{"compound": "beta-acetonitrile (C2H3N)", "space_group": "#36", "system": "at 2 GPa", "method": "DD-PBE0", "calculated Eg [eV]": 9.9}